* an isolated pair of neutral P and W atoms, lowest electronic state found, positive if the W end is positive: scalar-relativistic r2SCAN dipole moment with the atoms 1.2 Å apart 0.96 D, dipole moment with the atoms 1.3 Å apart -0.80 D, dipole moment with the atoms 1.4 Å apart -0.04 D, dipole moment with the atoms 1.5 Å apart 0.93 D, dipole moment with the atoms 1.6 Å apart 1.66 D, dipole moment with the atoms 1.8 Å apart 2.71 D
* isolated Te⁰–Os⁰ atom pair, lowest electronic state found, positive if the Os end is positive: scalar-relativistic r2SCAN dipole moment with the atoms 0.4 Å apart 1.58 D, dipole moment with the atoms 0.45 Å apart 2.45 D, dipole moment with the atoms 0.5 Å apart 3.47 D, dipole moment with the atoms 0.6 Å apart -0.26 D, dipole moment with the atoms 0.7 Å apart -4.18 D, dipole moment with the atoms 0.8 Å apart -3.86 D
* gaseous Y(C11H20NO2)3 (C11H20NO2 has SMILES COCCN=C(C)C=C([O-])C(C)(C)C), from the crystal with space group P-1, 2 formula units per primitive cell, hypothetical packing copied from the Er analogue: rev-vdW-DF2 dipole moment μ 2.95 D, average yttrium–oxygen bond length 2.298 angstrom, average yttrium–nitrogen bond length 2.478 angstrom
* gaseous ReF, name: rhenium monofluoride: ωB97M-V without VV10//ωB97X-D3(BJ) (remark: a ground state's spin is unsure) μ 2.37 D
* gaseous HfCl3(NEtMe), name: trichloro(ethylmethylamido)hafnium: ωB97M-V without VV10//ωB97X-D3(BJ) μ 3.52 D
* gaseous InMe2(OPh): PBE0-D3(BJ) electric dipole moment 3.75 D, highest occupied molecular orbital (HOMO) energy -5.89 eV, computed E_gap (HOMO-LUMO) 4.77 eV, zero-point vibrational energy (ZPVE) 434.2 kJ mol⁻¹, S°(298 K) 473 J/(mol K), harmonic IR peak position of the most intense band 1317 cm⁻¹
* isolated Sr⁰–Ir⁰ atom pair, lowest electronic state found, positive if the Ir end is positive: scalar-relativistic r2SCAN dipole moment with the atoms 0.35 Å apart -2.23 D, dipole moment with the atoms 0.4 Å apart -2.96 D, dipole moment with the atoms 0.45 Å apart -2.21 D, dipole moment with the atoms 0.5 Å apart -0.49 D, dipole moment with the atoms 0.6 Å apart -1.45 D, dipole moment with the atoms 0.7 Å apart -3.48 D
* gaseous HfF2(NMe2)2, name: bis(dimethylamido)difluorohafnium: ωB97M-V without VV10//ωB97X-D3(BJ) μ 2.78 D
* gaseous CrO2Br2, name: dibromodioxochromium: ωB97M-V without VV10//ωB97X-D3(BJ) μ 0.78 D
* gaseous W(C4H6F3O)4O (C4H6F3O has SMILES CC(C)([O-])C(F)(F)F), from the crystal with space group C2/c, 2 formula units per primitive cell: rev-vdW-DF2 dipole moment μ 0.71 D, minimum harmonic wave number 8 cm⁻¹, average tungsten–oxygen bond length 1.878 angstrom
* gaseous ZrCl4(NH2Me): PBE0-D3(BJ) electric dipole moment 5.59 D, highest occupied molecular orbital (HOMO) energy -8.84 eV, computed E_gap (HOMO-LUMO) 6.57 eV, zero-point vibrational energy (ZPVE) 191.1 kJ mol⁻¹, S°(298 K) 455 J/(mol K), harmonic IR peak position of the most intense band 397 cm⁻¹
* gaseous Si(tBu)(OMe)3: PBE0-D3(BJ) electric dipole moment 1.63 D, highest occupied molecular orbital (HOMO) energy -7.54 eV, computed E_gap (HOMO-LUMO) 7.32 eV, zero-point vibrational energy (ZPVE) 657.7 kJ mol⁻¹, S°(298 K) 535 J/(mol K), harmonic IR peak position of the most intense band 1218 cm⁻¹
* gaseous CoCl3: PBE0-D3(BJ) electric dipole moment 0.00 D, highest occupied molecular orbital (HOMO) energy -9.21 eV, computed E_gap (HOMO-LUMO) 4.16 eV, zero-point vibrational energy (ZPVE) 9.9 kJ mol⁻¹, S°(298 K) 339 J/(mol K), harmonic IR peak position of the most intense band 473 cm⁻¹
* gaseous RuCpCl: ωB97X-D3(BJ) dipole moment μ 4.54 D
* gaseous In(Me-amd), name: (N,N'-dimethylacetamidinato)indium: ωB97M-V without VV10//ωB97X-D3(BJ) μ 2.01 D
* gaseous GaBr3: PBE0-D3(BJ) electric dipole moment 0.00 D, highest occupied molecular orbital (HOMO) energy -8.67 eV, computed E_gap (HOMO-LUMO) 6.29 eV, zero-point vibrational energy (ZPVE) 7.2 kJ mol⁻¹, S°(298 K) 355 J/(mol K), harmonic IR peak position of the most intense band 349 cm⁻¹
* isolated F⁰–Na⁰ atom pair, lowest electronic state found, positive if the Na end is positive: scalar-relativistic r2SCAN dipole moment with the atoms 0.1 Å apart 1.73 D, dipole moment with the atoms 0.125 Å apart 1.06 D, dipole moment with the atoms 0.15 Å apart -0.40 D, dipole moment with the atoms 0.2 Å apart -0.63 D, dipole moment with the atoms 0.25 Å apart -0.68 D, dipole moment with the atoms 0.3 Å apart -0.49 D
* an isolated pair of neutral He and Au atoms, lowest electronic state found, positive if the Au end is positive: scalar-relativistic r2SCAN dipole moment with the atoms 0.1 Å apart -0.33 D, dipole moment with the atoms 0.125 Å apart -0.32 D, dipole moment with the atoms 0.15 Å apart -0.33 D, dipole moment with the atoms 0.2 Å apart -0.39 D, dipole moment with the atoms 0.25 Å apart -0.47 D, dipole moment with the atoms 0.3 Å apart -0.57 D
* isolated Sr⁰–Pb⁰ atom pair, lowest electronic state found, positive if the Pb end is positive: scalar-relativistic r2SCAN dipole moment with the atoms 2.4 Å apart -2.33 D, dipole moment with the atoms 2.6 Å apart -3.00 D, dipole moment with the atoms 2.8 Å apart -3.59 D
* gaseous SCl2, name: sulfur dichloride: ωB97M-V without VV10//ωB97X-D3(BJ) μ 0.41 D
* gaseous Zn(acac)2(PMe3), acac: acetylacetonato: PBE0-D3(BJ) electric dipole moment 3.40 D, highest occupied molecular orbital (HOMO) energy -6.03 eV, computed E_gap (HOMO-LUMO) 5.36 eV, zero-point vibrational energy (ZPVE) 889.5 kJ mol⁻¹, S°(298 K) 738 J/(mol K), harmonic IR peak position of the most intense band 1660 cm⁻¹
* gaseous AlCl(NMe2)2, name: chlorobis(dimethylamido)aluminium: ωB97M-V without VV10//ωB97X-D3(BJ) μ 2.12 D
* gaseous PCl2(NEtMe), name: dichloro(ethylmethylamino)phosphine: ωB97M-V without VV10//ωB97X-D3(BJ) μ 3.35 D
* gaseous SbCl3(CO): PBE0-D3(BJ) electric dipole moment 2.89 D, highest occupied molecular orbital (HOMO) energy -8.49 eV, computed E_gap (HOMO-LUMO) 6.52 eV, zero-point vibrational energy (ZPVE) 24.6 kJ mol⁻¹, S°(298 K) 428 J/(mol K), harmonic IR peak position of the most intense band 356 cm⁻¹
* gaseous PdMe2, name: dimethylpalladium: ωB97M-V without VV10//ωB97X-D3(BJ) μ 1.50 D
* gaseous AlHF2: PBE0-D3(BJ) dipole moment μ 1.41 D, highest occupied molecular orbital energy -10.16 eV, computed ΔE_HOMO-LUMO 9.16 eV, zero-point vibrational energy (ZPVE) 30.7 kJ mol⁻¹, S°(298 K) 265 J/(mol K)
* gaseous SF4Br, name: bromotetrafluorosulfur: ωB97M-V without VV10//ωB97X-D3(BJ) (remark: a species has a lower, rearranged form) μ 0.96 D
* gaseous [GaEt]2: PBE0-D3(BJ) electric dipole moment 0.01 D, highest occupied molecular orbital (HOMO) energy -4.91 eV, computed E_gap (HOMO-LUMO) 2.66 eV, zero-point vibrational energy (ZPVE) 336.0 kJ mol⁻¹, S°(298 K) 442 J/(mol K), harmonic IR peak position of the most intense band 3024 cm⁻¹
* gaseous GaMe2(NHMe), name: dimethyl(methylamido)gallium: ωB97M-V without VV10//ωB97X-D3(BJ) μ 0.16 D
* gaseous WO2(HCOO)Cl: ωB97X-D3(BJ) dipole moment μ 4.29 D
* gaseous C4H9F3Ge (SMILES [CH3][Ge]([CH3])([CH3])[C](F)(F)F), from the crystal with space group P21/m, 2 formula units per primitive cell, hypothetical packing copied from the Si analogue: rev-vdW-DF2 dipole moment μ 3.32 D, minimum harmonic wave number 31 cm⁻¹, average germanium–carbon bond length 1.970 angstrom
* gaseous HfCpMe2, name: (cyclopentadienyl)dimethylhafnium: ωB97M-V without VV10//ωB97X-D3(BJ) μ 1.48 D